Computed values

| crystal | space group | case | method | remark | result |
|---|---|---|---|---|---|
| BCaRu$_2$Zn$_2$ | P4/mmm | Co-for-Ru substitution, substituted fraction x = 1/8 | DFT (LDA) | - | density of electronic states g(E) within roughly 0.4 eV on either side of the Fermi level 0.626 states/eV per atom |
| NbSc$_2$Si$_2$ | P4/mbm | W-for-Sc substitution, substituted fraction x = 1/12 | r2SCAN+SOC | - | density of electronic states g(E) within roughly 0.4 eV on either side of the Fermi level 0.681 states/eV per atom |
| Y2Ir3Si5 | C2/c | In substituting for Si (site 3 of 3), 1 in 20 | DFT-PBEsol | - | density of electronic states g(E) within roughly 0.4 eV on either side of the Fermi level 0.350 states/eV per atom |
| Ag$_3$Ba$_2$Ga$_4$Pd | P$\bar{4}$m2 | - | optB88-vdW | - | density of electronic states g(E) within roughly 0.4 eV on either side of the Fermi level 0.575 states/eV per atom |
| Al$_4$Au$_3$Ca$_2$Mg | C222 | Ge-for-Al substitution (site 3 of 3), substituted fraction x = 1/12 | r2SCAN+D3(BJ)-ATM | - | density of electronic states g(E) within roughly 0.4 eV on either side of the Fermi level 0.461 states/eV per atom |
| AuH$_3$Ti$_3$ | Pm$\bar{3}$n | - | WC | - | density of electronic states g(E) within roughly 0.4 eV on either side of the Fermi level 0.564 states/eV per atom |
| Ga$_2$NbTa$_2$ | P4/mbm | W-for-Ta substitution, substituted fraction x = 1/12 | hybrid DFT (HSE06) | - | density of electronic states g(E) within roughly 0.4 eV on either side of the Fermi level 0.268 states/eV per atom |
| NbSc$_2$Zn | P4/mmm | - | DFT (LDA) | doubtful: the average over energy may be far from the value at the Fermi level itself, and can even change the other way | density of electronic states g(E) within roughly 0.4 eV on either side of the Fermi level 0.972 states/eV per atom |
| Fe$_2$RbTe$_3$ | Cmcm | neutral Fe vacancy, 24 atoms per supercell | DFT (LDA) | - | density of electronic states g(E) within roughly 0.4 eV on either side of the Fermi level 0.621 states/eV per atom; spin polarization near E$_F$ 5.18 %; cell spin magnetic moment 3.522 μ_B; maximum site-projected spin moment 2.490 μ_B |
| Te$_4$TiZr | P2/m | Sn-for-Ti substitution, substituted fraction x = 1/4 | r2SCAN+SOC | - | density of electronic states g(E) within roughly 0.4 eV on either side of the Fermi level 0.347 states/eV per atom |
| Ga$_2$La$_2$Sn | P4/mbm | neutral La-on-Ga antisite defect, 30 atoms per supercell | DFT-PBEsol | - | density of electronic states g(E) within roughly 0.4 eV on either side of the Fermi level 0.683 states/eV per atom |
| As$_2$W | C2/m | Cl-for-As substitution (8-fold site), substituted fraction x = 1/24 | DFT (r2SCAN) | - | density of electronic states g(E) within roughly 0.4 eV on either side of the Fermi level 0.381 states/eV per atom |